We ran r2SCAN on Rh5Sn (Cmmm) and found that its DOS within ~0.4 eV of E_F is 1.117 states/eV per atom.